Calculated properties

Formula	Symmetry	System	Theory	Remark	Result
CuSe2	Pa-3	-	PBE	-	near-Fermi-level density of states (DOS, window half-width ≈ 0.4 eV) 0.565 states/eV per atom
Bi2Sb2Se3Te3	#8	-	MACE-MPA-0+D3(BJ) (machine-learned potential)	-	E_f -0.3 eV/atom
rhombohedral Sb2Se3	#166	neutral selenium-on-antimony antisite (Se_Sb), supercell size: 35 atoms, chemical potential limit: Se-rich	r2SCAN+D4	doubtful: it includes the strain energy of another functional's geometry	E_form 1.3 eV
(100)-oriented AgCuIn4 surface	#97	13.5 Å thick layer	revPBE	-	near-Fermi-level density of states (DOS, window half-width ≈ 0.2 eV) 0.403 states/eV per atom
Al6SbAs5	#157	-	PET-OMat-S+D3(BJ) (machine-learned potential)	-	mean atomic volume 24 A^3/atom
half-Heusler ScAuSn	-	neutral scandium-site vacancy (V_Sc), supercell of 24 atoms	PBEsol	-	calculated widest band gap in the vicinity of the Fermi level 0.276 eV; calculated energy of the lowest unoccupied state relative to the highest occupied state 0.000 eV
CoAsS	#198	-	PBEsol	-	reciprocal of the direction-averaged inverse hole effective mass 0.472 mₑ
Heusler LiAg2Sn	-	-	PBE	-	near-Fermi-level density of states (DOS, window half-width ≈ 0.4 eV) 0.239 states/eV per atom
LiCuBr2	#115	2D sheet, 4L	PBE+D3(BJ)	-	ionization potential (IP) 5.5 eV
ordered AlAs0.5P0.5	#115	-	PBE0	-	calculated E_gap 2.7 eV
ordered Cd0.5Zn0.5Se	#115	neutral cadmium-site vacancy (V_Cd), supercell size: 32 atoms, reference: pure elements	PBE	doubtful: it includes the strain energy of another functional's geometry	E_form 2.3 eV
stishovite (SiO2)	-	phosphorus replacing oxygen (P_O), site fraction 1/16	PBE	-	total magnetic moment per cell 1 Bohr magnetons; largest atomic spin magnetic moment 0.344 Bohr magnetons
Bi2Sb2Se3TeS2	#6	-	PBE+D3(BJ)	-	calculated density 6.641 g/cc; average nearest-neighbour interatomic distance 2.803 angstrom; unit-cell parameter a 7.033 angstrom; lattice parameter b 4.076 angstrom; unit-cell parameter c 19.21 angstrom; β (conventional cell) 98.26 °
Al8P2As3Sb3	P3m1	Ge substituting for As (site 2 of 3), 16.7% Ge	PBE	-	unit-cell parameter a 4.122 angstrom; unit-cell parameter c 27.44 angstrom; ⟨d⟩ from the doped site to its 4 NNs 2.525 angstrom; relative variation of the volume per atom 0.126 %
AgCuAu3Sn3	Pm	Cd substituting for Au (site 3 of 3), 16.7% Cd	vdW-DF-cx	-	near-Fermi-level density of states (DOS, window half-width ≈ 0.4 eV) 0.400 states/eV per atom
Ru2CoCuAl8	#123	-	r2SCAN	doubtful: the cell and its end members may not have kept one structure	mixing energy relative to RuCuAl4 and RuCoAl4 in the I422 structure -26.34 meV atom⁻¹
AgAl6	#148	-	EAM (force field)	-	C44 24.45 GPa
SnAl2O4	#40	-	PBEsol	-	calculated density 4.020 g/cc; average nearest-neighbour interatomic distance 1.812 angstrom; unit-cell parameter a 8.324 angstrom; lattice parameter b 9.338 angstrom; unit-cell parameter c 5.031 angstrom; average distance from Sn to its 3 nearest neighbors 2.215 angstrom
GeTiO4	#65	neutral lithium in an interstitial position (Li_i), supercell size: 24 atoms, reference: pure elements	PBE	doubtful: it includes the strain energy of another functional's geometry	E_form -0.8 eV
(110)-oriented zinc-blende SnC surface	-	H-terminated 5.3 Å slab	r2SCAN	-	E_vac − E_CBM 2.3 eV
Nb2WMoS8	#25	tantalum replacing niobium (Ta_Nb) (site 1 of 2), site fraction 1/8	LDA	-	near-Fermi-level density of states (DOS, window half-width ≈ 0.4 eV) 0.427 states/eV per atom
In2Ga2As2BiSb	#6	-	HSEsol	doubtful: it includes the strain energy of another functional's geometry	mixing energy relative to InGaAsBi and InGaAsSb in the R3m structure 3.575 meV atom⁻¹
ordered PbSe0.25S0.75	-	2D sheet	HSE06@PBE	-	calculated E_gap 2.1 eV
SnSiGe4N8	#6	-	PBEsol	-	compression modulus 139 GPa